Calculated properties

When titanium substituting for aluminum at the Σ7 (321)[-111] symmetric tilt grain boundary in CsCl-type NiAl (areal solute density 1/0.92 nm⁻²) is calculated with DFT (r2SCAN) (remark: not checked against measurements), the min E_seg vs. substitutional solute in bulk NiAl (E_seg < 0: segregation favored) is -0.35 eV.